First-principles data

At the GFN1-xTB (tight binding) level, Sn2GeSi5 (#156) (+1.6% biaxial strain in the (0001) plane) shows an energy relative to the unstrained cell of 4.552 meV/atom and a mean in-plane stress, positive in tension of 1.853 GPa.
According to rev-vdW-DF2, SrIn2I4 (#12) (-2.4% biaxial strain in the (010) plane) has an energy relative to the unstrained cell of 3.163 meV/atom and a mean in-plane stress, positive in tension of -0.514 GPa.
According to WC, MgZn3O4 (#215) (-4.5% uniaxial strain along [001], other dimensions held) has an energy relative to the unstrained cell of 12.27 meV/atom and a uniaxial stress, positive in tension of -7.492 GPa.
According to DFT (LDA), 2H-SiC (P63mc) (+1.5% shear strain between [1-100] and [0001]) has an energy relative to the unstrained cell of 1.120 meV/atom and a shear stress of 2.309 GPa.
According to PET-OMAD-S (machine-learned potential), Co2N (#58) (+1.8% shear strain between [001] and [100]) has an energy relative to the unstrained cell of 0.842 meV/atom and a shear stress of 1.717 GPa.
According to DFT (LDA), YSi2 (P6/mmm) (+3.6% uniaxial strain along [1-100]) (remark: doubtful) has an energy relative to the unstrained cell of -6.199 meV/atom.
At the rVV10 level, In3GaTe2Se2 (#160) (+0.75% shear strain between [1-100] and [11-20]) shows an energy relative to the unstrained cell of 0.106 meV/atom and a shear stress of 0.139 GPa.
At the SevenNet-l3i5 (machine-learned potential) level, Nb5Cr (#65) (-1.2% biaxial strain in the (010) plane) shows an energy relative to the unstrained cell of 2.699 meV/atom and a mean in-plane stress, positive in tension of -2.023 GPa.